Within DFT-r2SCAN, LuAu2In2 [I4/mmm] (on the lattice of LaAu2In2) is found to have a c-axis resistivity scaling figure of merit (ρ0λ) of 13.57 10⁻¹⁶ Ω m².
Within DFT-r2SCAN, InSr3O [Pm-3m] ((001) biaxial strain, ε = +1%) is found to have a c-axis resistivity scaling figure of merit (ρ0λ) of 18.76 10⁻¹⁶ Ω m², a strain energy of 0.187 meV per atom and a ⟨σ∥⟩ (tension positive) of 0.214 GPa.
Ag2LaSrP2 [P-3m1] was studied in DFT-r2SCAN, where its c-axis resistivity scaling figure of merit (ρ0λ) equals 85.90 10⁻¹⁶ Ω m².
AlZnNi [P4_2/mmc] was studied in DFT-r2SCAN, where its c-axis resistivity scaling figure of merit (ρ0λ) equals 13.50 10⁻¹⁶ Ω m².